Calculated properties

crystal, symmetry, system, theory, remark, result
"thermal ALD of NiAl on Al-terminated NiAl(100) from NiCp(NO), then Al(CH3)2Cl, then H2", -, "doses: 10 Pa for 2 s then 100 Pa for 10 s then 100 Pa for 10 s, with 5 s purges", a mean-field microkinetic model on rev-vdW-DF2 (worse than guessing on published processes), "this model missed its lab check; growth from the precursor alone may be false; the precursor already loosens a ligand as it lands; the model has no sink for the precursor's carbon, so any that stays limits growth; saturation is unsure, as dense layers rebuild the surface; no growth of NiAl, with solid AlN favoured; that may be false, as this functional puts deposition too far uphill; the co-reactant alone keeps depositing its own metal", net Al growth per cycle (300 °C) 0.76 atoms/nm²; net Ni growth per cycle (300 °C) 0.00 atoms/nm²
Ag substituting for one N atom in the outermost layer of the TiN(100) surface, -, silver relaxes away from the ideal site, BEEF-vdW on rescaled rev-vdW-DF2 geometries, the same calculation in rev-vdW-DF2 missed its lab check on pure metals, "substitution energy (Ag taken from solid Ag, N returned to gaseous NH3 minus 3/2 H2) 1.98 eV; segregation energy (from the like site 4.3 Å deep, negative if this site is favored) -5.98 eV"
gaseous Y(OH)(OEt)2, -, name: diethoxo(hydroxo)yttrium, PBE0-D3(BJ)//ωB97X-D3(BJ), not checked against measurements, vertical ionization energy 8.81 eV; adiabatic ionization energy 8.40 eV; vertical electron affinity 0.29 eV; adiabatic electron affinity 0.49 eV; anion vertical detachment energy 0.68 eV
monoclinic HfO2, P21/c, "Sn on Hf's site next to Ti on Hf's site, charge +1, spin 1/2, about C1 symmetry, nucleus: Ti with 7 O at 1.89 to 2.24 Å, part of the defect, 2.06 Å from the atom with the most spin", PBEsol on HSE06 geometries, -, net spin on the atom (in its Voronoi cell) -0.027 electrons
gas-phase redistribution reaction AlHCl2 + AlH3 → 2 AlH2Cl, -, -, PW6B95-D3(BJ)//ωB97X-D3(BJ), not checked against measurements, reaction enthalpy at 298 K -6.5 kJ/mol
reaction O2* → 2 O* on Al/Cu-terminated η2-CuAl(001) (axes b < c < a), -, -, harmonic transition-state theory on r2SCAN+rVV10//rev-vdW-DF2, the same calculation in rev-vdW-DF2 missed its lab check on barriers; the saddle has no imaginary mode on a rigid slab; it probably has a faster way to split; the saddle is mainly another motion than the bond's breaking, "log10 of the forward rate constant in s⁻¹ (200 °C) 11.7; log10 of the forward rate constant in s⁻¹ (300 °C) 11.9; log10 of the forward rate constant in s⁻¹ (400 °C) 11.9; log10 of the backward rate constant in s⁻¹ (300 °C, per site at unit coverages) -22.6; log10 of the reaction probability per collision from the gas (300 °C) 0.0"
"isolated Hf atom on defective free-standing ML 1T-SnS2 (one V_S, upper S sublayer)", -, at the site with the largest binding energy, r2SCAN+rVV10, a lower state that displaces an atom of the sheet isn't counted, height above the sheet's mid-plane -1.44 Å; Bader charge of Hf 1.86 e; shortest Hf-Sn distance 2.84 Å
Ni2Si (dinickel silicide), "Pnma, orthorhombic", "Cl interstitial, p(HCl) = p(H2) = 1 bar, assuming no compound formation", PBEsol on rescaled r2SCAN geometries, "not checked against measurements; the small cell strains the interstitial, raising its energy", log10 of the solubility in Cl atoms per host atom (100 °C) -95.1; log10 of the solubility in Cl atoms per host atom (400 °C) -55.2; log10 of the solubility in Cl atoms per host atom (800 °C) -36.6
Cu (copper), "Fm-3m, cubic", "under (111)[1-10] shear, all other stress components relaxed", r2SCAN, -, distance between the Cu-Cu neighbours that the load stretches most (at 14% shear strain) 2.694 Å; distance between the Cu-Cu neighbours that the load stretches most (at 17.5% shear strain) 2.743 Å
the reaction NH3* → NH2* + H* on Mo(110) precovered with 2.3 acac per nm², -, "1.75 nm² cell, acac: acetylacetonate", RPBE//rev-vdW-DF2, not checked against measurements; the layer rearranges into a lower form than its reference; the layer has a lower arrangement that the search missed, reaction energy (each species adsorbed separately) -0.43 eV
amorphous Ga-Zn-O with Ga:Zn = 5:1, -, "O atom (neighbours Ga at 1.87 Å (which has 4 O), Ga at 1.88 Å (5 O), Ga at 1.89 Å (4 O); 2.45 Å from the defect) at an O vacancy (charge 0; the missing O was bonded to 2 Ga and 1 Zn; nearest metals Ga at 1.3 Å, Zn at 1.8 Å, Ga at 2.4 Å, Ga at 2.9 Å and Zn at 3.5 Å), spectrum broadened by 1 eV, photon energies calibrated using the experimental ZnO peak", r2SCAN with a full core hole, not checked against measurements; a learned potential made the glass, peak cross-section of the O K-edge absorption (1st of 2 peaks) 1.42 Mb; peak cross-section of the O K-edge absorption (2nd of 2 peaks) 0.80 Mb
α-cristobalite SiO2(101) at a hydroxyl coverage of 4.9 nm⁻² (one OH per silanol Si), -, "reaction O-La(C5H5)2* + H2O → O-La(C5H5)(OH)* + CpH (co-reactant's ligand exchange; following O-H* + LaCp3 → O-La(C5H5)2* + CpH; the grafted La is bonded to two O and two OH of the surface), lateral cell size 1.63 nm²", transition-state theory on rev-vdW-DF2//r2SCAN+rVV10, r2SCAN+rVV10 missed its lab check on barriers; a lower path may exist, "log10 of the rate constant of crossing the barrier in s⁻¹ (from the adsorbed state, 300 °C) 6.7; log10 of the rate constant of crossing the barrier in s⁻¹ (from the adsorbed state, 400 °C) 7.8"
amorphous In-Ga-Zn oxide (In:Ga:Zn = 4:2:3), -, "13 O atoms (those within 4 Å of the defect) at an O vacancy holding one H (charge -1; as H on metal; the missing O was bonded to 1 In, 1 Ga and 1 Zn; nearest metals Ga at 1.8 Å, Zn at 2.5 Å, In at 2.6 Å, Zn at 3.0 Å and In at 3.5 Å)", r2SCAN, "not checked against measurements; a learned potential made the glass; it may ionize in a larger cell; metals trap two of the electrons, and in HSE06 such forms are almost never as stable as charge +1; without the cell's charged background, about 0.2 eV higher per unit of positive charge", mean initial-state O 1s binding-energy shift (relative to the same atoms without the defect) 0.07 eV
a-InGaZnO (In:Ga:Zn = 3:1:2), -, "O atom (bonded to 3 In and 1 Ga; 3.08 Å from the defect) at an O vacancy holding two H (charge +2; as one H on metal and a hydroxyl; the missing O was bonded to 1 In and 2 Zn; nearest metals Zn at 1.9 Å, Zn at 2.0 Å, In at 2.1 Å, In at 3.3 Å and Ga at 3.4 Å)", LAK on r2SCAN geometries, such values missed their lab check; a learned potential made the glass, quadrupole coupling C_Q of ¹⁷O 3.26 MHz
"GaN (10-10) surface, no adsorbates", -, "etch step *GaCl + Cl2(g) → *GaCl-Cl + Cl (on 1 N), where Cl is shared with Ga (Cl2 splitting its Cl-Cl bond; once the site has reacted with 1 Cl2), A = 0.99 nm² per surface cell", r2SCAN+rVV10, not checked against measurements; other bonds change too; the product is barely a minimum; the product isn't quite the equation's, reaction energy (from the separated reactants to the product) -2.41 eV
Ti3SiC2 (titanium silicon carbide), "P6_3/mmc, hexagonal", diffusion of interstitial vanadium, optB86b-vdW on r2SCAN geometries, -, magnetic moment of V (at the transition state) 0 μB